r²SCAN run on GaPt3La2Si4 (Ibam, no. 72) finished: formation energy = -1.06 eV/atom
r2SCAN+D4 run on Nb2C (P-3m1, no. 164) finished: D_calc = 7.79 g/cm3, ΔE vs. competing phases = 12 meV per atom, DOS at EF = 0.28 per eV per atom; vs lab value: density 7.85 g/cm³ (Mo2C type, x-ray)
r²SCAN run on AgCu4Tm (F-43m, no. 216) finished: formation energy = -0.26 eV/atom
r2SCAN+U run on CrGeSbO6(100) slab (P42nm, no. 102) finished: surface energy = 1.49 J/m²
r²SCAN run on Al10Pd2La (Fmmm, no. 69), C interstitial (C_i) finished: binding energy Eb of one inserted C atom = -0.35 eV, excess volume of the cell with one added C atom over the pristine cell = 4.7 Å3, net cell magnetic moment change ΔM for one added C atom = 0.00 Bohr magnetons
r²SCAN run on Rh3Ga (I4/mmm) finished: magnetic moment = 0.00 μB per atom
RPBE run on Mo6CsTe7(3-1-21) slab (R-3, no. 148) finished: surface energy = 0.10 J/m²
r²SCAN run on Pr3Ni (Pnma) (remark: 4f moments left out) finished: largest local moment = 0.02 Bohr magnetons, magnetisation μ0M = 0.02 T, unsigned degree of spin polarisation at EF = 14 %
r²SCAN run on orthorhombic Ca2Si (Pnma) finished: shear modulus = 24 GPa, E-modulus = 60 GPa
the study of doping limits (r2SCAN, against HSE06's band edges) run on Ga3AlN4 (Cm) finished: EC − EF at the n-type doping limit = -0.84 eV, p-type Fermi level limit above Ev = 0.30 eV, larger of the n-type and p-type doping limits = 0.30 eV
r²SCAN run on Ni3(BO3)2 (Pnnm), (011) surface finished: IP = 5.82 eV
the study of a defect (r2SCAN, against HSE06's band edges) run on TiZr2O6 (P42/mnm, no. 136), Ir substituting for Ti (Ir_Ti) finished: defect formation energy E_f (EF at midgap, most favorable chemical potentials) = 1.03 eV
r²SCAN run on MnFe15P64 (C2) finished: bulk elastic modulus = 146 GPa
r²SCAN run on Ac2RuO6 (P212121) finished: magnetic moment = 0.00 μB per atom
r2SCAN+rVV10 run on GaHf2Sb3 (P-4m2, no. 115) finished: magnetic moment = 0.00 μB per atom
r²SCAN run on AlZnAsSe(01-18) slab (R3m, no. 160) finished: surface energy = 0.65 J/m²
r²SCAN run on SnZrY (I4/mmm, no. 139) finished: magnetic moment = 0.51 μB per atom
HSE06 run on Zr16CuPb15O48 (P1, no. 1) finished: computed E_gap = 3.52 eV
r²SCAN run on Mo2Ti3Ge3 (P63/mcm, no. 193) finished: shear modulus = 70 GPa, E-modulus = 185 GPa
the study of a defect (r2SCAN, against HSE06's band edges) run on InSb, S interstitial (S_i) finished: defect formation energy E_f (EF at midgap, most favorable chemical potentials) = 1.44 eV, ΔEf of the interstitial (EF at mid-gap, μ of the pure element) = 0.45 eV
r2SCAN+rVV10 run on CaGeI4 (C2/m, no. 12) finished: shear modulus = 9 GPa, E-modulus = 22 GPa
r2SCAN+rVV10 run on Mo8BrF47(100) slab (I4mm, no. 107) finished: surface energy = 0.05 J/m²
r²SCAN run on Zr3Lu4O12 (P-1, no. 2) finished: bulk elastic modulus = 181 GPa
the study of adsorption in HSE06+D4 (starting from r2SCAN's structures) run on BeP2(11-1) slab (C2/c, no. 15) finished: HSE06-D4 Ead of O = -0.38 eV, HSE06-D4 Ead of S = -0.28 eV, HSE06-D4 adsorption energy of O relative to that of S = -0.093 eV